We ran LAK on cubic TiAuNiGa (F-43m, no. 216) and found that its heat of formation is -0.3 eV/atom. We ran SevenNet-0 (machine-learned potential) on cubic Nb6GaPt (Pm-3, no. 200) and found that its heat of formation is -0.3 eV/atom. When Ge3SnSe2Te2 (P4/mmm) is calculated with r²SCAN, the heat of formation is -0.1 eV/atom. When rhombohedral MnFeCoNi (R3m, no. 160) is calculated with r²SCAN (remark: doubtful: it includes the strain energy of another functional's geometry), the heat of formation is 0.2 eV/atom. We ran r2SCAN+D3(BJ) on C14H24Si2 (C2/m) and found that its heat of formation is -0.1 eV/atom. When tetragonal Na2CdSnSe4 (I-4, no. 82) is calculated with MACE-MPA-0 (machine-learned potential) (remark: doubtful: it relaxed to a cell whose proportions differ from the given one's by over 8%), the heat of formation is -0.8 eV/atom. We ran SevenNet-l3i5 (machine-learned potential) on Ir3AgCu4 (Pmm2) and found that its heat of formation is 0.2 eV/atom. We ran r²SCAN on rhombohedral NaRhS2 (R3m, no. 160) and found that its heat of formation is -0.9 eV/atom. When C14 Laves phase TiCr2 is calculated with r²SCAN, the heat of formation is 0.1 eV/atom. When CaRhSe3 (Cmcm) is calculated with GGA-PBEsol, the heat of formation is -0.9 eV/atom. When Y2TaNbO8 (P2) is calculated with r²SCAN, the heat of formation is -3.6 eV/atom. We ran HSE on tetragonal ZnTaNi2 (P4/mmm, no. 123) and found that its heat of formation is -0.2 eV/atom.